[HSE06 ΔSCF on r2SCAN+rVV10 geometries] HfO₂(001) (monoclinic, hydroxylated, bridging OH at 7.6 nm⁻²), surface Hf atom (bonded to 6 O, and to Cl of the adsorbate; 1.1 Å below the adsorbate-free surface's top heavy atom) beside intact adsorbed BCl3, adsorbed at an areal density of 0.95/nm² (remark: its lab check passed, but had no case like this; less sure for a transition metal in a compound): core-level Hf 4f7/2 binding-energy shift (relative to the substrate's own line) = 0.47 eV